Calculated properties

Compound	System	Functional	Remark	E_B (bound if positive) relative to 2 separate interstitial F atoms at 5.4 Å in a-In3GaZn2O8, for E_F = E_CBM(a-In3GaZn2O8) [eV]
V_O–2F complex near the interface of a-HfO2 on a-In3GaZn2O8	a-In3GaZn2O8 side of interface 1, d = 0.5 Å	HSE	one site in one model; not checked against measurements	3.98